Al₄As₄CaSe (R3m) by DFT (r2SCAN) (remark: doubtful) => electron effective mass 0.45 electron masses
Ba2ZnO2BrCl (Cm) by DFT-PBEsol => electron effective mass 0.41 electron masses
Al₃Ga₄NP₆ (R3m) by r2SCAN+D3(BJ) => electron effective mass 0.25 electron masses
CdSeTe₃Zn₃ (Pmm2) by PBEsol+SOC => electron effective mass 0.06 electron masses
Hf₂PtS₃Se₃ (P3m1) by vdW-DF-C09 => electron effective mass 0.44 electron masses
GeHfO₈Sn₂ (Imm2) by LAK => electron effective mass 0.29 electron masses
AlGa₄InN₆ (P3m1) by DFT (r2SCAN) => electron effective mass 0.19 electron masses
Cs2RbKH4 (Cmmm) by r2SCAN+D3(BJ) (remark: doubtful) => electron effective mass 0.51 electron masses
Ag₃Al₂GaO₆ (C2/m) by DFT-PBEsol => electron effective mass 0.44 electron masses
Cd₂Hg₂S₃Te (Pc) by DFT (r2SCAN) => electron effective mass 0.07 electron masses
Ba2GaTaO6 (Fm-3m) by DFT (r2SCAN) (remark: doubtful) => electron effective mass 1.24 electron masses
Cd₂HgSTe₂ (C2) by TASK => electron effective mass 0.32 electron masses
Ag₂BaCl₆Ge (R3) by r2SCAN+rVV10+SOC => electron effective mass 1.05 electron masses
Ba2PbGeO6 (P21) by hybrid DFT (HSE06) => electron effective mass 0.56 electron masses
AlIrS (Pmn2₁) by DFT (r2SCAN) => electron effective mass 0.65 electron masses
SbScSnTe₄ (R3m) by optB86b-vdW => electron effective mass 0.22 electron masses
Cd₂Mg₃Te₆Zn (P4̄m2) by rev-vdW-DF2 => electron effective mass 0.09 electron masses
MgPbS₂ (C2/m) by r2SCAN+rVV10 (remark: doubtful) => electron effective mass 0.32 electron masses
KO₂Rh (Fd3̄m) by DFT (r2SCAN) (remark: doubtful) => electron effective mass 2.29 electron masses
Cd₄S₃SeTe₂Zn₂ (C2) by r2SCAN+D4 => electron effective mass 0.13 electron masses
CaPb3F8 (Pm-3m) by DFT (r2SCAN) => electron effective mass 1.86 electron masses
Ga2In2Te5Se (Cm) by HSE06+D3(BJ) (remark: doubtful) => electron effective mass 0.12 electron masses
CdPb2S3 (Immm) by AM05 (remark: doubtful) => electron effective mass 0.19 electron masses
H₆Rb₃Rh (Fm3̄m) by TASK => electron effective mass 0.63 electron masses
CuInZrSe3 (P21/m) by SCAN+rVV10 => electron effective mass 0.75 electron masses
Ag₂MnS₃SeSi (Cm) by HLE16 (remark: doubtful) => electron effective mass 3.93 electron masses
AtIPb (Cm) by rVV10 => electron effective mass 0.24 electron masses
Ag₂S₂SeSn (Cmc2₁) by DFT (r2SCAN) => electron effective mass 0.09 electron masses
In3BP3As (Cm) by DFT (r2SCAN) => electron effective mass 0.13 electron masses
Ba₃In₄O₉ (R3) by r2SCAN+D3(BJ)-ATM => electron effective mass 0.28 electron masses
RbCsSc2S4 (P-6m2) by DFT-PBEsol => electron effective mass 0.57 electron masses
Cd₂S₃SeZn₂ (Cmm2) by DFT (LDA) => electron effective mass 0.11 electron masses